Computed values

Calculations on In2Ga2PAs3 in Pmm2 with DFT-LDA yield an average volume per atom of 24.2 Å3/atom.